Simulation summary

Task: estimate the r2SCAN, against HSE06's band edges result for interstitial H in CdPbSb2As4P8 in Pnma.
Answer: defect donor level below the conduction band edge 0.46 eV, acceptor energy level E_A measured from the top of the valence band 0.54 eV and ionisation energy of the defect's deepest level with respect to the closer band edge 0.46 eV

Task: estimate the r2SCAN+rVV10, against HSE06's band edges result for Tl on Pb's site in PbThI6 in P21/m.
Answer: defect donor level below the conduction band edge 3.01 eV, acceptor energy level E_A measured from the top of the valence band 0.65 eV and ionisation energy of the defect's deepest level with respect to the closer band edge 0.65 eV